First-principles data

rutile GeO2, Ti at an interstitial site (Ti_i)
functional: DFT-HSE06
remark: a lower state may be missing; a further charge may be stable; this method missed its lab check
highest stable charge state: 4 e
lowest value of q among the stable charge states: 0.00 e

Aurivillius-phase SrBi2Ta2O9 [Cmc21], P substitutional on Bi (P_Bi)
functional: DFT-HSE06
remark: a further charge may be stable
highest stable charge state: 2 e
lowest value of q among the stable charge states: 0.00 e

wurtzite BeO [P63mc], Pt substitutional on Be (Pt_Be)
functional: r2SCAN with HSE06 band edges
remark: a further charge may be stable; the carriers may be the host's own; a charge may not be stable
highest stable charge state: 3 e

GaAl7N8 [Cm], C on N's site, an ordered alloy, on the 2a site with 3 Al + 1 Ga neighbours at a mean 1.91 Å
functional: DD-RSH-CAM
remark: a further charge may be stable; this method missed its lab check
highest stable charge state: 5 e
lowest value of q among the stable charge states: -1 e

ZrSiO4 [I41/amd], Mo on Si's site
functional: DD-RSH-CAM
highest stable charge state: 2 e

Si2CN4 [Aea2], W substitutional on Si (W_Si)
functional: r2SCAN with HSE06 band edges
highest stable charge state: 2 e

luzonite-type Ga3AlAs4, S substitutional on As (S_As), an ordered alloy
functional: DFT-HSE06
remark: this method missed its lab check
highest stable charge state: 1 e
lowest value of q among the stable charge states: 0.00 e

Ga7AlAs8 [F-43m], Zn substitutional on Ga (Zn_Ga), an ordered alloy, on the 24g site with 4 As neighbours at a mean 2.46 Å
functional: DFT-HSE06
remark: not checked against measurements
highest stable charge state: 0.00 e
lowest value of q among the stable charge states: -1 e

FeSi-type RuSi [P213], Ag at an interstitial site (Ag_i)
functional: DD-RSH-CAM
remark: a lower state may be missing; the guest may have taken a host atom's site; this method missed its lab check
highest stable charge state: 1 e

zinc-blende ZnS, Zr substitutional on Zn (Zr_Zn)
functional: DFT-HSE06
highest stable charge state: 2 e
lowest value of q among the stable charge states: 0.00 e

galena (PbS) [Fm-3m], interstitial Cr
functional: r2SCAN+rVV10 with HSE06 band edges
remark: a lower state may be missing; a charge may not be stable; a further charge may be stable; this method missed its lab check
highest stable charge state: 3 e

Al2SbAs [P-4m2], Hf substitutional on Al (Hf_Al), an ordered alloy
functional: r2SCAN+rVV10 with HSE06 band edges
remark: a further charge may be stable; this method missed its lab check
highest stable charge state: 1 e
lowest value of q among the stable charge states: 0.00 e

Al4Sb3As [P-43m], Fe on Al's site, an ordered alloy
functional: r2SCAN+rVV10 with HSE06 band edges
remark: this method missed its lab check
highest stable charge state: 0.00 e
lowest value of q among the stable charge states: -1 e

CdI2-type HfS2, Mn at an interstitial site (Mn_i)
functional: r2SCAN+rVV10 with HSE06 band edges
remark: a lower state may be missing; a further charge may be stable
highest stable charge state: 2 e
lowest value of q among the stable charge states: 0.00 e

orthorhombic PbZrO3, Hf substitutional on Pb (Hf_Pb), on the 4g site with 4 O neighbours at a mean 2.50 Å
functional: DD-RSH-CAM
remark: a further charge may be stable
highest stable charge state: 2 e
lowest value of q among the stable charge states: -1 e

Ge4Se3S [P-1], Br substitutional on S (Br_S), an ordered alloy
functional: DFT-HSE06
remark: a further charge may be stable; this method missed its lab check
highest stable charge state: 1 e
lowest value of q among the stable charge states: 0.00 e

rock-salt PbSe, Ag substitutional on Pb (Ag_Pb)
functional: DD-RSH-CAM
remark: this method missed its lab check
highest stable charge state: 0.00 e
lowest value of q among the stable charge states: -1 e

YAG (Y3Al5O12) [Ia-3d], Ce on Y's site
functional: DD-RSH-CAM
remark: a further charge may be stable; not checked against measurements
highest stable charge state: 1 e

GaAlSb2 [P-4m2], H substitutional on Sb (H_Sb), an ordered alloy
functional: DFT-HSE06
remark: a charge may not be stable; a further charge may be stable
highest stable charge state: 2 e

zinc-blende AlP [F-43m], Te substitutional on P (Te_P)
functional: DFT-HSE06
remark: a further charge may be stable; this method missed its lab check
highest stable charge state: 1 e
lowest value of q among the stable charge states: 0.00 e

InAl3P4 [P-43m], Pb on Al's site, an ordered alloy
functional: DD-RSH-CAM
remark: this method missed its lab check
highest stable charge state: 1 e
lowest value of q among the stable charge states: -1 e

(CH)_Se defect in isolated 1L 1T-SnSe2
functional: DFT-HSE06
most positive stable charge state: 1 e
smallest stable q (signed): -1 e

α-Bi2Se3, N at an interstitial site (N_i)
functional: DFT-HSE06
remark: a lower state may be missing; a charge may not be stable; a further charge may be stable; this method missed its lab check
highest stable charge state: 3 e

alpha-GeSe [Pnma], interstitial Pd
functional: r2SCAN+rVV10 with HSE06 band edges
remark: a lower state may be missing; a charge may not be stable; a further charge may be stable
highest stable charge state: 2 e